DFT results

| formula | case | theory | remark | result |
|---|---|---|---|---|
| gaseous ReF⁺ | sextet, cation of: rhenium monofluoride | ωB97X-D3(BJ) | - | Re-F distance 1.818 Å |
| gaseous ReF4⁻ | triplet, anion of: rhenium tetrafluoride | ωB97X-D3(BJ) | a ground state's spin is unsure | Re-F distance (center to ligand) 1.897 Å; smallest F-Re-F angle 90 degrees; largest F-Re-F angle 180 degrees |
| post-reaction complex of the ligand exchange ReF₆ + Al(CH₃)₃ → Re(CH₃)F₅ + Al(CH₃)₂F in the gas phase | multiplicity: doublet | ωB97X-D3(BJ) | - | Re-F distance (bond that the reaction breaks) 2.12 Å; Re-F Mayer bond order (bond that the reaction breaks) 0.41; Al-C distance (bond that the reaction breaks) 4.20 Å; Al-C Mayer bond order (bond that the reaction breaks) 0.00; Re-C distance (bond that the reaction forms) 2.11 Å; Re-C Mayer bond order (bond that the reaction forms) 1.03 |